Simulation summary

| compound | symmetry | method | remark | formation energy [eV/atom] |
|---|---|---|---|---|
| HfCoIrSi2 | Cmme | SCAN | doubtful: it includes the strain energy of another functional's geometry | -0.9 |
| C3Ge7 | Imm2, #44 | DFT-PBEsol | - | 0.5 |
| ilmenite KO3Sb | - | DFT-PBE | doubtful: it includes the strain energy of another functional's geometry | -1.4 |
| C6Nb5Zr | C2/m, #12 | PW91 | - | -0.7 |
| Al2AsP | Cm, #8 | PET-OMat-S (machine-learned potential) | - | -0.6 |
| Mo2ReS8Ta | Pmm2, #25 | rev-vdW-DF2 | - | -0.9 |
| CoNi2RuSi8 | Cm, #8 | DFT-PBEsol | - | -0.5 |
| C8CoMnTa6 | C2/m, #12 | DFT-PBE | doubtful: it includes the strain energy of another functional's geometry | -0.2 |